low-density amorphous InGaZnO4 (5.24 g/cm³), Zn atom (bonded to 4 O; 2.27 Å from the defect) at an O vacancy holding one H (charge +1; as H on metal; the missing O was bonded to 2 In and 2 Zn; nearest metals In at 2.0 Å, Zn at 2.2 Å, In at 2.2 Å, Zn at 2.3 Å and Ga at 3.4 Å)
functional: LAK on r²SCAN geometries
remark: such values missed their lab check; a learned potential made the glass
quadrupole coupling C_Q of ⁶⁷Zn: -34.3 MHz

amorphous multicomponent oxide with In, Ga and Zn cations in a mole ratio of 1:1:4, Zn atom (bonded to 4 O at 1.88 to 2.08 Å) (the 3rd highest in coupling of 3 such), pristine structure from quench run 2
functional: HSE06 on r²SCAN geometries
remark: such values missed their lab check; a learned potential made the glass
quadrupole coupling C_Q of ⁶⁷Zn: -24.4 MHz

amorphous multicomponent oxide with In, Ga and Zn cations in a mole ratio of 2:1:2, Zn atom (bonded to 4 O at 1.93 to 2.08 Å), pristine structure from quench run 4
functional: r2SCAN meta-GGA
remark: such values missed their lab check; a learned potential made the glass; the sign means little, as η is near 1
quadrupole coupling C_Q of ⁶⁷Zn: 22.8 MHz
field-gradient asymmetry η: 0.90

amorphous In-Zn-O with In:Zn = 1:3, Zn atom (bonded to 4 O; 3.97 Å from the defect) at interstitial H (charge +1; as a hydroxyl; nearest metals Zn at 2.2 Å, Zn at 2.3 Å, In at 2.7 Å, In at 2.8 Å and Zn at 2.9 Å)
functional: HSE06 on r²SCAN geometries
remark: such values missed their lab check; a learned potential made the glass
quadrupole coupling C_Q of ⁶⁷Zn: -14.7 MHz

amorphous Ga-Zn-O with Ga:Zn = 1:2, Zn atom (bonded to 4 O at 1.89 to 2.21 Å), pristine structure from quench run 2
functional: HSE06 on r²SCAN geometries
remark: such values missed their lab check; a learned potential made the glass
quadrupole coupling C_Q of ⁶⁷Zn: 37.6 MHz

amorphous multicomponent oxide with In, Ga and Zn cations in a mole ratio of 1:1:2, Zn atom (bonded to 5 O at 2.01 to 2.24 Å), pristine structure from quench run 4
functional: HSE06 on r²SCAN geometries
remark: such values missed their lab check; a learned potential made the glass
quadrupole coupling C_Q of ⁶⁷Zn: -8.4 MHz

amorphous multicomponent oxide with In, Ga and Zn cations in a mole ratio of 4:2:3, Zn atom (bonded to 4 O at 1.89 to 2.03 Å), pristine structure from quench run 3
functional: LAK on r²SCAN geometries
remark: such values missed their lab check; a learned potential made the glass
quadrupole coupling C_Q of ⁶⁷Zn: 15.7 MHz

amorphous multicomponent oxide with In, Ga and Zn cations in a mole ratio of 2:1:3, Zn atom (bonded to 4 O; to 5 O without the defect; 2.48 Å from the defect) at an O vacancy (charge +2; the missing O was bonded to 2 In and 2 Zn; nearest metals Zn at 2.5 Å, Zn at 2.5 Å, In at 2.5 Å, In at 3.0 Å and Zn at 3.1 Å)
functional: r2SCAN meta-GGA
remark: such values missed their lab check; a learned potential made the glass
quadrupole coupling C_Q of ⁶⁷Zn: 27.4 MHz
field-gradient asymmetry η: 0.73

amorphous In-Zn-O with In:Zn = 1:1, Zn atom (bonded to 4 O; 2.53 Å from the defect) at interstitial H (charge -1; as a hydroxyl; nearest metals Zn at 2.5 Å, Zn at 2.6 Å, Zn at 2.7 Å, In at 2.8 Å and Zn at 3.0 Å)
functional: r2SCAN meta-GGA
remark: such values missed their lab check; a learned potential made the glass; it may ionize in a larger cell; metals trap two of the electrons, and in HSE06 such forms are almost never as stable as charge +1; includes a lasting rearrangement of the glass
quadrupole coupling C_Q of ⁶⁷Zn: 17.0 MHz
field-gradient asymmetry η: 0.62

amorphous Ga-Zn oxide (Ga:Zn = 1:5), Zn atom (neighbours O at 1.86, 1.91 and 1.91 Å; nearest metal Zn at 2.80 Å; 2.41 Å from the defect) at an O vacancy (charge +2; the missing O was bonded to 4 Zn; nearest metals Zn at 1.9 Å, Zn at 2.4 Å, Zn at 2.7 Å, Zn at 2.8 Å and Ga at 3.1 Å)
functional: r2SCAN meta-GGA
remark: such values missed their lab check; a learned potential made the glass; includes a lasting rearrangement of the glass
quadrupole coupling C_Q of ⁶⁷Zn: 54.3 MHz
field-gradient asymmetry η: 0.12

amorphous multicomponent oxide with In, Ga and Zn cations in a mole ratio of 1:3:2, Zn atom (neighbours O at 1.85, 1.90 and 1.93 Å; nearest metal Ga at 3.11 Å; 2.38 Å from the defect) at interstitial H (charge +1; as a hydroxyl; nearest metals Zn at 2.4 Å, Ga at 2.4 Å, In at 2.7 Å, Zn at 3.1 Å and In at 3.1 Å)
functional: HSE06 on r²SCAN geometries
remark: such values missed their lab check; a learned potential made the glass
quadrupole coupling C_Q of ⁶⁷Zn: 52.5 MHz
field-gradient asymmetry η: 0.38

amorphous multicomponent oxide with In, Ga and Zn cations in a mole ratio of 10:1:1, Zn atom (bonded to 5 O; 3.46 Å from the defect) at interstitial H (charge -1; as H on metal; nearest metals In at 1.8 Å, In at 1.9 Å, Ga at 3.1 Å, Ga at 3.3 Å and In at 3.3 Å)
functional: HSE06 on r²SCAN geometries
remark: such values missed their lab check; a learned potential made the glass; usually not the lowest form at this charge; includes a lasting rearrangement of the glass
quadrupole coupling C_Q of ⁶⁷Zn: 14.2 MHz

amorphous In-Zn-O with In:Zn = 1:5, Zn atom (bonded to 4 O at 1.93 to 2.13 Å), pristine structure from quench run 1
functional: LAK on r²SCAN geometries
remark: such values missed their lab check; a learned potential made the glass
quadrupole coupling C_Q of ⁶⁷Zn: -21.1 MHz